[PET-OMAD-S (machine-learned potential)] orthorhombic Ca2PtAu5Al4 (Cmmm) (remark: doubtful: the cell and its end members may not have kept one structure): E_mix (ref. CaPt3Al2 and CaAu3Al2, both P6/mmm) = 7.118 meV atom⁻¹